Simulation summary

- ordered In0.2Ga0.8P0.8Sb0.2 (R3m): hybrid DFT (HSE06) theoretical direct band gap 0.603 eV, hole conductivity effective mass (directional harmonic mean) 0.201 m0
- SnSi3 (P-6m2): DFT (r2SCAN) (remark: without LO-TO splitting) top zone-centre optical mode 468 cm⁻¹
- Zn2AgPd2Ca (P-3m1): DFT (LDA) (remark: without LO-TO splitting) top zone-centre optical mode 221 cm⁻¹
- AgLi3Br3I (Cm): DFT (PBEsol) E_form -1.28 eV atom⁻¹
- CuSrBaLiO4 (Pmmm): MS-PBEl V/N 14.6 Å^3/atom
- WZn2MgN4 (I-42m): DFT (PBEsol) (remark: doubtful) hole conductivity effective mass (directional harmonic mean) 0.881 m0
- beta-Si3N4, -1% uniaxial strain along [0001]: GFN1-xTB (tight binding) ΔE vs. the undeformed cell 1.165 meV atom⁻¹, σ (uniaxial, tension positive) -3.307 GPa
- ordered Mg0.25Zn0.5Cd0.25Te0.25S0.25Se0.5 (Pm): DFT (PBEsol) (remark: doubtful) static dielectric constant ε0 10.1
- Mg2BaN2 (P-3m1), at 12 GPa: DFT (LDA) theoretical direct band gap 1.061 eV
- ordered GaTe0.75Se0.25 (Pm): HSE06+D3(BJ) lowest q = 0 optical phonon frequency ν_opt (minus sign if imaginary) 50.38 cm⁻¹
- Ga4N2PAs (Pmm2): DFT (LDA) V/N 15.5 Å^3/atom
- BeZn3Hg2S5Se (Cm): DFT (PBEsol) E_form -0.58 eV atom⁻¹
- Gd2Cu2GeSn (P-6m2): DFT (r2SCAN) density of states within about 0.2 eV of the Fermi energy 0.287 states/eV per atom, electron spin polarization in an energy window around EF 57.92 %, VRH shear modulus G 49.57 GPa, VRH-averaged elastic modulus E 124.2 GPa, elastic modulus C11 179.5 GPa, elastic modulus C12 61.27 GPa
- BaMg2O3 (Immm), +0.8% biaxial strain in the (100) plane: PBE0 theoretical direct band gap 5.599 eV
- CdZn5MgTe7 (Cm): evGW0@r2SCAN theoretical direct band gap 2.433 eV
- Cu2SrO2 (I4_1/amd), +2% uniaxial strain along [001]: DFT (r2SCAN) avg. transverse strain εT -0.933 %
- PtNaPS4 (I4/mcm): optB88-vdW hole conductivity effective mass (directional harmonic mean) 1.517 m0
- RuTa5 (C2/m): optB88-vdW (remark: doubtful: it includes the strain energy of another functional's geometry) E_form -0.20 eV atom⁻¹
- BaAl4Ge2Si (P4/mmm): HSE03 theoretical band gap 0.00 eV
- AlRuSr2O6 (Fm-3m), +0.5% biaxial strain in the (001) plane: hybrid DFT (HSE06) (remark: not the ground state) theoretical band gap 1.81 eV
- NiNbGe (I4/mmm): PET-OMat-S (machine-learned potential) VRH shear modulus G 86.25 GPa, VRH-averaged elastic modulus E 222.8 GPa, relative energy E_rel (reference: P4/nmm structure) 20.67 meV atom⁻¹, Poisson's ratio (Hill) 0.292, polycrystalline longitudinal elastic wave velocity vl 5.865 km/s, polycrystalline transverse sound velocity 3.181 km/s
- ordered Si0.5Ge0.5C (P-4m2): DFT (PBEsol) V/N 11.1 Å^3/atom
- ordered Mg0.2Hg0.8O (I-4): DFT (PBEsol) theoretical band gap 0.00 eV
- PdAg2Sn4 (R-3m): DFT (PBEsol) (remark: without LO-TO splitting) top zone-centre optical mode 185 cm⁻¹
- Zn3Cd3S2Se4 (P3m1), -1.6% uniaxial strain along [1-100]: hybrid DFT (HSE06) (remark: without LO-TO splitting) top zone-centre optical mode 320 cm⁻¹
- SrCa3Cu2 (P4mm): PET-MAD-S 1.6 (machine-learned potential) compression modulus 27 GPa
- AlTa (Cmcm): PET-MAD-S 1.6 (machine-learned potential) lowest q = 0 optical phonon frequency ν_opt (minus sign if imaginary) 82.15 cm⁻¹
- ordered Cd0.4Zn0.6Se0.8Te0.2 (Imm2): DFT (PBEsol) E_form -0.56 eV atom⁻¹
- Mn6FeCoNi4 (I4/mmm): PET-OMat-S (machine-learned potential) E_form -0.03 eV atom⁻¹
- ordered CuIn0.5Ga0.5S2 (I-4): PET-OMAD-S+D3(BJ) (machine-learned potential) E_form -0.61 eV atom⁻¹
- HgNa2Se2 (I4/mmm), +1.6% biaxial strain in the (001) plane: DFT (PBEsol) ε∞ (isotropic average) 4.564, n∞ (orientational average) 2.136, lowest q = 0 optical phonon frequency ν_opt (minus sign if imaginary) -25.80 cm⁻¹
- LaLiNaCsI6 (R3): PBEsol+D3 V/N 39.0 Å^3/atom